DFT results

[r²SCAN] reduced-density amorphous InGaZnO4 (ρ = 5.53 g cm⁻³), O atom (bonded to 2 In and 2 Zn; 3.26 Å from the defect) at an O vacancy (charge 0; the missing O was bonded to 3 In; nearest metals In at 1.8 Å, In at 2.3 Å, In at 2.3 Å, Ga at 3.6 Å and Zn at 3.6 Å) (remark: not checked against measurements; a learned potential made the glass; with the core hole its sign may differ): O 1s BE shift (initial state only) vs. mean O BE of the defect-free film = 0.42 eV, initial-state O 1s core-level shift (CLS) from the same atom's binding energy in the pristine structure = 0.21 eV